DFT results

According to GGA-PBEsol, a neutral N vacancy (next to 2 Al, 3 In and 1 Sc) in Sc4In3AlN8 in Pm (32-atom cell) has a calculated largest energy gap near the Fermi level of 0.609 eV and a calculated energy separation between the highest filled and lowest empty states of 0.000 eV.
At the GW (G0W0 from r2SCAN) level, Ag1 As1 Ca1 O4 in I4̄, No. 82 shows a calculated largest energy gap near the Fermi level of 3.922 eV and a calculated energy separation between the highest filled and lowest empty states of 3.922 eV.
At the HSE level, Ag2 Cr2 Mn1 S6 in C2/m, No. 12 shows a magnetization M of 0.82 μ_B/atom.
According to GAM, Pt2PdSi4 in R-3m has a calculated band gap of 0.00 eV.
At the HSE level, a (1 0 0)-oriented surface of B2 C1 Rh2 Y1 in I4/mmm, No. 139 (7.5 Å thick film) shows a vacuum work function of 4.29 eV.
According to HSE, the (0001) surface of Ca4Ag2Ga in R-3m (8.3 Å film) has a calculated band gap of 0.00 eV.
At the HISS level, a (112̄0)-oriented surface of Mo1 Ru7 in P6̄m2, No. 187 (6.8 Å thick film) (remark: doubtful: it includes the strain energy of another functional's geometry) shows a surface energy per unit area of 3.64 J m-2.
According to PET-OMAD-S (machine-learned potential), a Pb atom occupying a Ga lattice site (4-fold site) in As1 Ga2 In4 N5 in P1, No. 1 (1/4 substitution) has a substitutional energy of 1.73 eV.